Simulation summary

We ran GGA-PBE on In₂Ga₂AlAs₅(112̄0) surface (R3m, #160) (8.4 Å film) and found that its surface formation energy is 0.48 J/m^2.

When the (110) surface of zinc-blende AlAs (F-43m) (22.3 Å film) is calculated with LAK (remark: doubtful: it includes the strain energy of another functional's geometry), the surface formation energy is 0.89 J/m^2.